cubic Li2IrIn in F-43m, #216 by PBEsol + spin-orbit coupling -> phonon-limited resistivity at 300 K 9 μΩ cm
monoclinic Y4AsPSe2 in P2/m, #10 by r²SCAN -> phonon-limited resistivity at 300 K 20 μΩ cm
DyAu2Si2 in I4/mmm by r²SCAN -> phonon-limited resistivity at 300 K 19 μΩ cm
orthorhombic DyPtSi in Pnma, #62 by r²SCAN -> phonon-limited resistivity at 300 K 35 μΩ cm
orthorhombic LaNiSi2 in Cmcm, #63 by r²SCAN -> phonon-limited resistivity at 300 K 24 μΩ cm
orthorhombic TaMo3 in Immm, #71 by PBEsol + spin-orbit coupling -> phonon-limited resistivity at 300 K 5 μΩ cm
orthorhombic neptunium (Np) in Pnma, #62 by r²SCAN -> phonon-limited resistivity at 300 K 81 μΩ cm; vs observed: resistivity 118 μΩ cm (293 K)
tetragonal Sr2PdAu3Al4 in P-4m2, #115 by PBEsol + spin-orbit coupling -> phonon-limited resistivity at 300 K 30 μΩ cm
W3Mo in I4/mmm by PBEsol + spin-orbit coupling -> phonon-limited resistivity at 300 K 6 μΩ cm
tetragonal EuCo2Si2 in I4/mmm, #139 by PBEsol -> phonon-limited resistivity at 300 K 13 μΩ cm
orthorhombic ordered TiGa0.75Al0.25 in Pmmm, #47 by r²SCAN -> phonon-limited resistivity at 300 K 16 μΩ cm